First-principles data

Mg2Cd2Zn2Se3S3 (P1) by r2SCAN+D3(BJ) (remark: doubtful: it includes the strain energy of another functional's geometry) => energy of mixing from MgCdZnSe3 and MgCdZnS3 in the Cm structure 1.548 meV/atom